DFT results

## Pnma GeSe(001) on I-42m Cu2CdSnTe4(101)
r2SCAN+rVV10 with HSE06 band edges results
Ev(GeSe) - Ev(Cu2CdSnTe4): 0.0639 eV
Ec(GeSe) - Ec(Cu2CdSnTe4): 0.883 eV